First-principles data

Ba2CaSiO in No. 12 / PBEsol+D3(BJ) (remark: doubtful: it includes the strain energy of another functional's geometry) / ΔE_mix vs. Imma Ca3SiO and Imma Ba3SiO 69.69 meV/atom